| Formula | Space group | System | Functional | Remark | Result |
|---|---|---|---|---|---|
| MgZr2Al | P4/mmm | - | vdW-DF-cx | doubtful: it includes the strain energy of another functional's geometry | energy of formation -0.19 eV per atom |
| SrInP | #156 | - | PBEsol | doubtful | mean electronic relative permittivity 12.76; long-wavelength refractive index (mean over directions) 3.572 |
| Ta2ZnAl | #38 | +2% biaxial strain in the (001) plane | r2SCAN | - | density of states within about 0.2 eV of the Fermi level 0.431 states/eV per atom; mean Fermi velocity 4.202 10⁵ m/s; energy relative to the unstrained cell 13.38 meV/atom; mean in-plane stress, positive in tension 6.450 GPa |
| YAg2GaS4 | #82 | - | MACE-MPA-0 (machine-learned potential) | - | elastic constant C44 14.71 GPa; Poisson's ratio (Hill average) 0.394; longitudinal speed of sound in a polycrystal 3.848 km/s; transverse speed of sound in a polycrystal 1.608 km/s; elastic Debye temperature 185.8 K |